{"formula": "Ba4OSe3", "sg": "R-3m", "xc": "DFT-PBEsol", "average volume per atom [Å³/atom]": 30.8}
{"formula": "CaMgPH", "sg": "R-3m", "xc": "DFT-PBEsol", "average volume per atom [Å³/atom]": 18.1}
{"formula": "In4Ga2Sb3As3", "sg": "P3m1", "xc": "DFT (LDA)", "average volume per atom [Å³/atom]": 28.8}
{"formula": "Zn3GaAlO6", "sg": "R3m", "xc": "DFT-PBEsol", "average volume per atom [Å³/atom]": 10.8}